Formula, Case, Functional, Remark, Result
amorphous SiO2 with 4.1 OH per nm², "reaction O-H* + HfCl4 → O-HfCl3* + HCl at a full inhibitor layer of (tert-butyl)(dimethylamino)dimethylsilane (bound by SiMe2(tBu)(NMe2) + H* → SiC6H15* + C2H7N; 2.1 per nm²), less one molecule per cell,, 1.45 nm² cell, gas at 10 Pa", transition-state theory on rev-vdW-DF2//r2SCAN+rVV10, not checked against measurements; one patch of a glass that a learned potential made; the slab has a lower form; with estimated vibrations, "log10 of net reaction events per site per second at 150 °C, disregarding competing reactions 3.1; log10 of net reaction events per site per second at 250 °C, disregarding competing reactions 2.3; log10 of net reaction events per site per second at 350 °C, disregarding competing reactions 1.8"
a-HfO2 (6.7 OH/nm²), "reaction O-H* + GaMe3 → O-GaMe2* + CH4 (GaMe3 = trimethylgallium) at a full inhibitor layer of aniline (bound by aniline + OH* → C6H6N* + H2O; 4.2 per nm²), less one molecule per cell,, surface cell area 1.19 nm², p = 10 Pa", transition-state theory on ωB97M-V//r2SCAN+rVV10, not checked against measurements; one patch of a glass that a learned potential made; with estimated vibrations, "log10 of net reaction events per site per second at 150 °C, disregarding competing reactions -1.1; log10 of net reaction events per site per second at 250 °C, disregarding competing reactions -1.6; log10 of net reaction events per site per second at 350 °C, disregarding competing reactions -1.8"
clean (110) surface of tungsten, "reaction C8H10N* + H2 → PhNMe2 + H* at a full inhibitor layer of N,N-dimethylaniline (bound by PhNMe2 → C8H10N* + ½ H2; 2.0 per nm²), surface cell area 1.48 nm², p = 10 Pa", transition-state theory on rev-vdW-DF2//r2SCAN+rVV10, r2SCAN+rVV10 missed its lab check on layers' densities and losses; other bonds change too; the loss may only thin the layer, "log10 of net reaction events per site per second at 150 °C, disregarding competing reactions -19.0; log10 of net reaction events per site per second at 250 °C, disregarding competing reactions -11.3; log10 of net reaction events per site per second at 350 °C, disregarding competing reactions -6.4; log10 of net reaction events per site per second at 450 °C, disregarding competing reactions -4.0"
clean (0001) surface of ruthenium, "reaction HfCl4 → HfCl3* + Cl* at a full inhibitor layer of butylsilane (bound by SiH3(nBu) → SiC4H10* + H2; 6.3 per nm²), surface cell area 1.57 nm², p = 10 Pa", transition-state theory on optB88-vdW//r2SCAN+rVV10, "not checked against measurements; from a constrained structure, not a true saddle; the final products' energy is unknown; the inhibitors move aside, over an unknown barrier; the reference layer relaxed to a lower form; with estimated vibrations", "log10 of net reaction events per site per second at 150 °C, disregarding competing reactions -56.9; log10 of net reaction events per site per second at 250 °C, disregarding competing reactions -46.1; log10 of net reaction events per site per second at 350 °C, disregarding competing reactions -38.8"
"amorphous Si3N4 with 4.3 NH2 and 4.3 NH per nm², carrying the product of Ru(PhEt)(Et-chd) → Ru(PhEt)* + Et-chd", "reaction Ru(PhEt)* + H2 → Ru(PhEt)(H2) (which leaves the surface, with the co-reactant's H-H bond parted), 1.16 nm² cell, gas at 10 Pa", transition-state theory on rev-vdW-DF2//r2SCAN+rVV10, not checked against measurements; a higher saddle may lie on the way; a lower path may exist; a spin crossing wasn't calculated; a structure isn't fully relaxed; an upper limit; includes a rearrangement of the surface; its edge-sharing tetrahedra may be unusually reactive; its electronic state is in doubt; one patch of a glass that a learned potential made; the final products' energy is unknown; the precursor's own reaction is doubtful; the reference surface relaxed to a lower form; the slab has a lower form; the surface rearranged as it relaxed, "log10 of net reaction events per site per second at 150 °C, disregarding competing reactions -1.1; log10 of net reaction events per site per second at 250 °C, disregarding competing reactions -0.3; log10 of net reaction events per site per second at 350 °C, disregarding competing reactions 0.3; log10 of net reaction events per site per second at 450 °C, disregarding competing reactions 0.7"
F-terminated amorphous Al2O3 (7.2 F nm⁻²), "reaction [C6H7N]* + MoCl5 → [C6H7N]·MoCl5 at a full inhibitor layer of aniline (bound by aniline → aniline*; 0.9 per nm²), surface cell area 1.11 nm², p = 10 Pa", transition-state theory on optB88-vdW//r2SCAN+rVV10, not checked against measurements; one patch of a glass that a learned potential made; the slab has a lower form; with estimated vibrations, "log10 of net reaction events per site per second at 250 °C, disregarding competing reactions -5.1; log10 of net reaction events per site per second at 400 °C, disregarding competing reactions -3.5; log10 of net reaction events per site per second at 550 °C, disregarding competing reactions -3.1"
clean TiN(100), "reaction Mn(EtCp)2 → C14H17Mn* + H* (by C-H scission, on the surface's metal atoms; Mn(EtCp)2 = bis(ethylcyclopentadienyl)manganese), surface cell area 1.16 nm², p = 10 Pa", transition-state theory on rev-vdW-DF2//r2SCAN+rVV10, this method missed its lab check on sticking probabilities; assumes that the H is carried off; crowded by its periodic images; the adsorbed molecule has a nearly broken bond; the gas's spin state is unsure; the product is barely a minimum; with estimated vibrations, "log10 of net reaction events per site per second at 150 °C, disregarding competing reactions 4.2; log10 of net reaction events per site per second at 250 °C, disregarding competing reactions 4.2; log10 of net reaction events per site per second at 350 °C, disregarding competing reactions 4.1; log10 of net reaction events per site per second at 450 °C, disregarding competing reactions 4.1"
amorphous MoO3 with 4.1 OH/nm² (model of the native oxide on Mo), "reaction Hf(NMe2)4 → Hf(NMe2)3* + NMe2* (Hf(NMe2)4 = tetrakis(dimethylamido)hafnium) at a full inhibitor layer of 3-hexyne (bound by hexyne + H* → C6H11*; 2.7 per nm²), less one molecule per cell,, surface cell area 1.46 nm², p = 10 Pa", transition-state theory on rev-vdW-DF2//r2SCAN+rVV10, "not checked against measurements; a surface atom is drawn up, over an unknown barrier; from a constrained structure, not a true saddle; one patch of a glass that a learned potential made; the product can fall back, so it assumes a further step that takes 1 s; with estimated vibrations", "log10 of net reaction events per site per second at 150 °C, disregarding competing reactions 0.0; log10 of net reaction events per site per second at 250 °C, disregarding competing reactions -3.1; log10 of net reaction events per site per second at 350 °C, disregarding competing reactions -5.2"
clean (111) surface of copper, "reaction [C5H4N]* + Ru(chd)(CO)3 → [C5H4N]Ru(chd)(CO)2* + CO (Ru(chd)(CO)3 = tricarbonyl(1,3-cyclohexadiene)ruthenium) at a full inhibitor layer of pyridine (bound by pyridine → C5H4N* + ½ H2; 4.7 per nm²), less one molecule per cell,, surface cell area 1.48 nm², p = 10 Pa", transition-state theory on r2SCAN+rVV10, "not checked against measurements; from a constrained structure, not a true saddle; the final products' energy is unknown; with estimated vibrations", "log10 of net reaction events per site per second at 150 °C, disregarding competing reactions -32.6; log10 of net reaction events per site per second at 250 °C, disregarding competing reactions -26.4; log10 of net reaction events per site per second at 350 °C, disregarding competing reactions -22.1"
clean C54-TiSi2(001) surface, "reaction MoCl5 → MoCl4* + Cl* at a full inhibitor layer of bis(dimethylamino)dimethylsilane (bound by SiMe2(NMe2)2 → SiC4H12N* + C2H6N*; 1.3 per nm²), surface cell area 1.57 nm², p = 10 Pa", transition-state theory on r2SCAN+rVV10, "not checked against measurements; from a constrained structure, not a true saddle; other bonds change too; the inhibitors move aside, over an unknown barrier; the product can fall back, so it assumes a further step that takes 1 s; the slab has a lower form; with estimated vibrations", "log10 of net reaction events per site per second at 250 °C, disregarding competing reactions -0.4; log10 of net reaction events per site per second at 400 °C, disregarding competing reactions 0.1; log10 of net reaction events per site per second at 550 °C, disregarding competing reactions 0.5"
amorphous WO3 with 4.1 OH per nm² (a model of tungsten's native oxide), "reaction O-[C6H11]* + Ru(EtCp)2 → O-Ru(EtCp)* + [C6H11]EtCp (Ru(EtCp)2 = bis(ethylcyclopentadienyl)ruthenium) at a full inhibitor layer of 3-hexyne (bound by hexyne + H* → C6H11*; 2.7 per nm²), less one molecule per cell,, 1.46 nm² cell, gas at 10 Pa", transition-state theory on HSE06-D3(BJ)//r2SCAN+rVV10, "not checked against measurements; from a constrained structure, not a true saddle; one patch of a glass that a learned potential made; the final products' energy is unknown; with estimated vibrations", "log10 of net reaction events per site per second at 150 °C, disregarding competing reactions -57.4; log10 of net reaction events per site per second at 250 °C, disregarding competing reactions -46.6; log10 of net reaction events per site per second at 350 °C, disregarding competing reactions -39.3"
hydroxylated monoclinic ZrO2 (-111) surface with a bridging OH density of 4.5 nm⁻², "reaction MoCl5 → MoCl4* + Cl* at a full inhibitor layer of butanal (bound by butanal + H* → C4H9O*; 3.0 per nm²), less one molecule per cell,, surface cell area 1.33 nm², p = 10 Pa", transition-state theory on optB88-vdW//r2SCAN+rVV10, not checked against measurements; an unconfirmed saddle; in the adsorbed product the ligand only bridges to the surface; other bonds change too; the true top may be higher; with estimated vibrations, "log10 of net reaction events per site per second at 250 °C, disregarding competing reactions 4.1; log10 of net reaction events per site per second at 400 °C, disregarding competing reactions 4.1; log10 of net reaction events per site per second at 550 °C, disregarding competing reactions 4.0"
bare Pt(111), "reaction HfCl4 → HfCl3* + Cl* at a full inhibitor layer of pyridine (bound by pyridine → C5H4N* + ½ H2; 4.2 per nm²), 1.67 nm² cell, gas at 10 Pa", transition-state theory on r2SCAN+rVV10, "not checked against measurements; the inhibitors move aside, over an unknown barrier; the product can fall back, so it assumes a further step that takes 1 s; with estimated vibrations", "log10 of net reaction events per site per second at 150 °C, disregarding competing reactions -24.2; log10 of net reaction events per site per second at 250 °C, disregarding competing reactions -22.0; log10 of net reaction events per site per second at 350 °C, disregarding competing reactions -20.4"
H/4H-SiC(0001) (one H on every first-layer Si), "reaction Ru(PhEt)(Et-chd) → Ru(PhEt)* + Et-chd (Ru(PhEt)(Et-chd) = (1-ethyl-1,4-cyclohexadiene)(ethylbenzene)ruthenium), surface cell area 0.98 nm², p = 10 Pa", transition-state theory on rev-vdW-DF2//r2SCAN+rVV10, this method missed its lab check on sticking probabilities; a lower path may exist; a structure isn't fully relaxed; crowded by its periodic images; on the hexagonally stacked one of this polytype's two terraces; the saddle may be that of another motion, "log10 of net reaction events per site per second at 150 °C, disregarding competing reactions -13.9; log10 of net reaction events per site per second at 250 °C, disregarding competing reactions -11.3; log10 of net reaction events per site per second at 350 °C, disregarding competing reactions -9.5; log10 of net reaction events per site per second at 450 °C, disregarding competing reactions -8.2"
"Si0.5Ge0.5(100):OH,H with OH on Si and H on Ge in each dimer, alternating sides along the row", "reaction O-H* + MoCl5 → O-MoCl4* + HCl, surface cell area 1.22 nm², p = 10 Pa", transition-state theory on r2SCAN+rVV10, this method missed its lab check on sticking probabilities; one random arrangement of the alloy, "log10 of net reaction events per site per second at 150 °C, disregarding competing reactions 4.2; log10 of net reaction events per site per second at 250 °C, disregarding competing reactions 4.1; log10 of net reaction events per site per second at 350 °C, disregarding competing reactions 4.1; log10 of net reaction events per site per second at 450 °C, disregarding competing reactions 4.1"
clean (110) surface of molybdenum, "reaction MoOF4 → MoOF3* + F* at a full inhibitor layer of acetic acid (bound by AcOH → C2H3O* + O* + ½ H2; 3.9 per nm²), surface cell area 1.54 nm², p = 10 Pa", transition-state theory on rev-vdW-DF2//r2SCAN+rVV10, "not checked against measurements; the product can fall back, so it assumes a further step that takes 1 s; with estimated vibrations", "log10 of net reaction events per site per second at 250 °C, disregarding competing reactions -3.0; log10 of net reaction events per site per second at 400 °C, disregarding competing reactions -5.3; log10 of net reaction events per site per second at 550 °C, disregarding competing reactions -6.7"